Calculated properties

| Crystal | Symmetry | Case | Method | Remark | Result |
|---|---|---|---|---|---|
| tetragonal DyIrSi$_3$ | #107 | +2% uniaxial deformation along [100] | DFT-PBEsol | - | computed bandgap energy 0.00 eV |
| monoclinic CsKAg$_2$O$_4$ | #5 | - | r2SCAN+D3(BJ) | - | low-frequency dielectric constant 6.6 |
| orthorhombic Zr$_3$Ti$_3$Te$_4$ | #38 | +2% uniaxial deformation along [100] | r2SCAN+rVV10 | doubtful | density of states N(E) averaged over approximately E$_F$ ± 0.2 eV 0.470 states/eV per atom |
| orthorhombic TaW$_3$B$_4$ | #25 | - | DFT-r2SCAN | - | intrinsic resistivity at 300 K 13.5 μΩ cm |